Computed values

D03 Fe₃Ge, Sb_Fe (next to 8 Fe), 1 in 24 by r2SCAN → mean density of states in a window of roughly ±0.4 eV centred on E_F 0.776 states/eV per atom, near-E_F spin polarization -50.12 %, net spin magnetic moment per cell 55.59 μB, largest local magnetic moment (spin contribution) 2.808 μB